Simulation summary

| Compound | Symmetry | measured | Method | Remark | Formation energy [eV/atom] |
|---|---|---|---|---|---|
| vanadium monosulfide (VS) | P6̄m2, #187 | VS (B8, P63/mmc): formation enthalpy = -188 kJ/mol (298 K) | GGA-PBEsol | - | -1.05 |
| Cu2NBr | C2 | - | GGA-PBEsol | - | 0.22 |
| Ba₂ScNbO₆ | P4/mmm, #123 | - | GGA-PBE | - | -3.07 |
| CoNiCu₂ | P4mm, #99 | - | GGA-PBE | - | 0.05 |
| Ba2ZrTiO6 | Amm2 | - | MS2 | doubtful: it includes the strain energy of another functional's geometry | -3.38 |
| ZrTiS₂Se₂ | P3̄m1, #164 | - | MACE-MPA-0 (machine-learned potential) | doubtful: it includes the strain energy of another functional's geometry | -1.27 |
| Hg₅S₃Te₂ | I4/mmm, #139 | - | PET-OMat-S (machine-learned potential) | - | 0.04 |
| WReSe₄ | P6̄m2, #187 | - | PET-OMat-S (machine-learned potential) | doubtful: it includes the strain energy of another functional's geometry | -0.32 |